compound & symmetry & functional & effective Bohr radius of the Mott-Wannier exciton [Å] & E$_{b}$ (Wannier-Mott) [eV] \\
\hline
Sr2CdAs2 & Cmc21 & the Wannier-Mott model (on r²SCAN's masses and permittivity) & 51.7 & 0.016 \\
filled β-cristobalite-type CsTaN$_{2}$ & Fd$\bar{3}$m, #227 & the Wannier-Mott model (on r²SCAN's masses and permittivity) & 13.9 & 0.091 \\
mercuric tungstate (HgWO$_{4}$) & C2/c, #15 & the Wannier-Mott model (on r²SCAN's masses and permittivity) & 4.2 & 0.355 \\
Ca3(BO3)As & R-3c & the Wannier-Mott model (on r²SCAN's masses and permittivity) & 4.1 & 0.376 \\
Cd$_{2}$P$_{3}$I & C2/c, #15 & the Wannier-Mott model (on r²SCAN's masses and permittivity) & 23.8 & 0.033 \\
CdIn2S4 & Fd-3m & the Wannier-Mott model (on r²SCAN's masses and permittivity) & 26.7 & 0.043 \\
tetragonal CsAuCl$_{3}$ perovskite & - & the Wannier-Mott model (on r²SCAN's masses and permittivity) & 36.6 & 0.024 \\
K$_{2}$CaAs$_{2}$ & Immm, #71 & the Wannier-Mott model (on r²SCAN's masses and permittivity) & 23.8 & 0.042 \\
TlBr & Cmcm & the Wannier-Mott model (on r²SCAN's masses and permittivity) & 16.8 & 0.080 \\
cubic argentous oxide & - & the Wannier-Mott model (on r²SCAN's masses and permittivity) & 12.4 & 0.093 \\
HgZn$_{2}$S$_{3}$ & Cmc2$_{1}$, #36 & the Wannier-Mott model (on r²SCAN's masses and permittivity) & 30.0 & 0.038 \\
tetragonal CsPb$_{2}$Br$_{5}$ & I4/mcm, #140 & the Wannier-Mott model (on r²SCAN's masses and permittivity) & 4.2 & 0.381 \\